Simulation summary

We ran hybrid DFT (HSE06) on Ac2HfN2S2 (I4/mmm) (+3% uniaxial strain along [001]) and found that its theoretical energy gap is 1.97 eV.
We ran PET-OMAD-S (machine-learned potential) on ordered Cd0.75Hg0.25S (No. 38) and found that its volume is 26.2 Å^3/atom.